We ran MACE-MPA-0 (machine-learned potential) on Hf2NiRu (P4/mmm, No. 123) and found that its formation energy is -0.60 eV/atom. When C2SiTi (P6_3mc, No. 186) is calculated with rSCAN (remark: doubtful: it includes the strain energy of another functional's geometry), the formation energy is -0.23 eV/atom.